First-principles data

Task: estimate the HSEsol+SOC result for the (110) surface of ThNiPb (space group F-43m) (7.0 Å film) (remark: doubtful: it includes the strain energy of another functional's geometry).
Answer: γ_surf 1.52 J m⁻²

Q: What does DFT-LDA give for a neutral Sb antisite on the In site (SbIn) (site 3 of 5) in In5Ga2As2Sb5 (space group R3m) (42-atom cell, from the pure elements) (remark: doubtful: it includes the strain energy of another functional's geometry)?
A: The defect formation enthalpy ΔH_f is 1.34 eV.

Task: estimate the r2SCAN meta-GGA result for the (10-10) surface of Y3Pt2AgIn3 (space group P-62m) (6.7 Å film).
Answer: mean nearest-neighbour distance 2.830 angstrom, slab thickness between the outermost nuclei 5.113 angstrom and shortest nearest-neighbor distance 2.800 angstrom

Q: What does HSE06 hybrid DFT give for the (010) surface of Na2AuCoO4 (space group Amm2) (9.0 Å film) (remark: not the ground state)?
A: The largest single-site spin moment (m_max) is 1.750 Bohr magnetons.

Task: estimate the r2SCAN meta-GGA result for the (100) surface of ZrMo4 (space group I4/m) (10.7 Å film).
Answer: γ_surf 2.68 J m⁻²

Task: estimate the r2SCAN+rVV10 result for the (001) surface of HfGa2-type TiAl2 (12.1 Å film) (remark: doubtful: it includes the strain energy of another functional's geometry).
Answer: γ_surf 1.91 J m⁻²

Q: What does PET-MAD-S 1.6 (machine-learned potential) give for the (11-20) surface of C40 vanadium disilicide (space group P6222) (7.5 Å film)?
A: The γ_surf is 2.40 J m⁻².

Q: What does MVS give for a (001) film of Sr3AgIn (about 11 Å thick ({110} on the underlying tetragonal axes), with Tl for the outermost In)?
A: The calculated E_g is 0.00 eV.

Task: estimate the DFT (PBEsol) result for HfZrTiNi4P4 (space group Pm) (remark: doubtful: the average over energy may be far from the value at the Fermi level itself, and can even change the other way).
Answer: electronic density of states near the Fermi level (within about 0.4 eV) 0.389 states/eV per atom

Task: estimate the DFT-LDA result for a neutral vacant Zr site (VZr) (site 2 of 3) in Zr5P2S4 (space group R-3m) (33-atom cell).
Answer: electronic density of states near the Fermi level (within about 0.4 eV) 0.396 states/eV per atom

Q: What does DFT (PBEsol) give for a neutral Y-on-Ga antisite in Y2GaSi2 (space group P4/mbm) (30-atom cell, from the pure elements) (remark: doubtful)?
A: The defect formation enthalpy ΔH_f is 0.38 eV.

Q: What does SCAN give for Pt2SeS (space group P42) (remark: doubtful: it includes the strain energy of another functional's geometry)?
A: The formation energy from the elements is -0.43 eV atom⁻¹.